Computed values

According to HSE06-D3(BJ)//r2SCAN+rVV10, the etch step (*O)3Si(CH3) + H2O(g) → (*O)3Si(OH) + CH4(g) (H2O replacing CH3) on amorphous SiO2 with 4.1 Si-CH3 per nm² (at the Si that starts bonded to O at 1.61, O at 1.64, O at 1.66 and C at 1.84 Å, whose 1.84 Å bond breaks, 1.45 nm² cell) (remark: one patch of a glass that a learned potential made; one site of one small amorphous model) has a theoretical E_gap (thin slab, incl. surface states, before reaction) of 6.96 eV, a pre-reaction highest occupied energy level of the slab with respect to vacuum of -7.94 eV, a lowest unoccupied level of the slab relative to the vacuum level before reaction of -0.98 eV and a theoretical energy gap E_g of the thin slab with its surface states at the transition state of 6.55 eV. At the HSE06-D3(BJ)//r2SCAN+rVV10 level, the etch step (*Si)2(*SiH)CH + F2(g) → (*Si)2CHF + *SiHF (F2 breaking the C-Si dimer bond; C in place of the reacting Si atom) on (2×1)-reconstructed Si(100) surface with each dimer atom capped by a single H (1.18 nm² cell) (remark: its k-points omit Γ, so the gap may be too wide; the product probably lies well above its usual form) shows a theoretical band gap E_g of the thin slab after reaction (surface states included, any gas-phase product removed) of 2.15 eV, a highest occupied orbital energy ε_HOMO of the slab relative to E_vac (post-step, any volatile product removed) of -5.63 eV and a vacuum-referenced energy of the slab's lowest unoccupied state after reaction and desorption of any volatile product of -3.49 eV.